Calculated properties

[r2SCAN+rVV10] α-cristobalite SiO2(101) with 4.9 single silanols per nm², band of the bend of OH bonded to Hf and Si (one mode per cell) at the reacting site after the step La-O-H* + HfCl4 → La-O-HfCl3* + HCl (earlier: LaCp3 binds at O-H and loses Cp as CpH, then H2O replaces the grafted group's Cp with OH, releasing CpH (twice)), 1.6 nm² cell (remark: not checked against measurements; the product may have lower forms): infrared intensity per cell for polarization perpendicular to the surface = 240 km/mol
[r2SCAN+rVV10] Ir(111) with no preadsorbed species, band of the symmetric C-H stretch of CH3 bonded to C (the higher in wavenumber of 2 such; one mode per cell) at the reacting site before the step ZnEt* → Zn* + Et* (earlier: ZnEt2 dissociates at its bond to Et), simulation cell of 1.0 nm² (remark: not checked against measurements; noisy force constants): infrared intensity per cell for polarization perpendicular to the surface = 2.6 km/mol
[GGA-PBEsol] bare Rh(111), band of the skeletal bend at CH bonded to two C and Rh (mixed with the antisymmetric Rh-C stretch of CH bonded to two C and Rh; Rh-C stretch of CH bonded to two C and Rh; the 3rd highest in wavenumber of 3 such; one mode per cell) at the reacting site after the step RuCp2 → Ru(C5H5)* + C5H5*, 1.0 nm² cell (remark: not checked against measurements; the product may have lower forms): infrared intensity per cell for polarization perpendicular to the surface = 0.0 km/mol
[GGA-PBEsol] (0001) face of beta-Si₃N₄ carrying 6.0 NH₂ sites and 6.0 NH sites per nm², band of the rock of NH2 bonded to Si (the lower in wavenumber of 2 such; 2 modes per cell) at the reacting site after the step N-H* + MoCl5 → N-MoCl4* + HCl, simulation cell of 1.5 nm² (remark: not checked against measurements; other bonds also changed, which the equation doesn't show; the product may have lower forms): infrared intensity per cell for polarization perpendicular to the surface = 1.1 km/mol
[r2SCAN+rVV10] Ru(0001) with no preadsorbed species, band of the rock of CH3 bonded to N (mixed with the antisymmetric deformation of CH3 bonded to N; the highest in wavenumber of 4 such; 4 modes per cell) at the reacting site after the step Hf(NMe2)4 → Hf(NMe2)3* + NMe2*, simulation cell of 1.0 nm² (remark: not checked against measurements; the product may have lower forms): infrared intensity per cell for polarization perpendicular to the surface = 12 km/mol
[GGA-PBEsol] amorphous InGaZnO4 with 6.9 OH per nm², band of the bend of OH bonded to two Zn (the higher in wavenumber of 2 such; one mode per cell) at the reacting site after the step O-H* + HfCl4 → O-HfCl3* + HCl, 1.2 nm² cell (remark: not checked against measurements; one small patch, and a learned potential made the glass; the product may have lower forms): infrared intensity per cell for polarization perpendicular to the surface = 2.4 km/mol
[r2SCAN+rVV10] hydroxylated α-Al2O3(0001), with 15.3 bridging OH per nm², band of the O-H stretch of weakly hydrogen-bonded OH bonded to two Al (the higher in wavenumber of 2 such; one mode per cell) at the reacting site before the step O-SiMe3* + Al2Me6 → O-Al2Me5* + SiMe4 (earlier: SiMe3(NMe2) binds at O-H and loses NMe2 as HNMe2), 1.4 nm² cell (remark: not checked against measurements): infrared intensity per cell for polarization perpendicular to the surface = 58 km/mol
[r2SCAN+rVV10] bare Ag(111), band of the symmetric C-H stretch of CH3 bonded to N (2 modes per cell) at the reacting site after the step SiMe3(NMe2) → SiMe3* + NMe2*, 1.2 nm² cell (remark: not checked against measurements; the product may have lower forms): infrared intensity per cell for polarization perpendicular to the surface = 39 km/mol